DFT results

At the ωB97X-D3(BJ) level, the gas-phase conversion of Pt(CH3O)F5 to Pt(CH3O)2F4 via protonolysis by CH3OH with release of HF shows a H-O distance (reacting bond in the second reactant) of 0.96 Å and a H-O Mayer bond order (reacting bond in the second reactant) of 0.98.
At the ωB97X-D3(BJ) level, the product complex (PC) for Nb(CH3O)5 + HCl → Nb(CH3O)4Cl + CH3OH (protolysis, gas phase) (multiplicity: singlet) shows a H-O distance (bond that the reaction forms) of 0.97 Å and a H-O Mayer bond order (bond that the reaction forms) of 0.91.